{"compound": "Ir3Si2 (iridium silicide)", "space_group": "P-3m1", "system": "(10-10) facet, outermost layer IrSi, subsurface IrSi", "method": "DFT-r2SCAN", "workfunction [eV]": 4.99}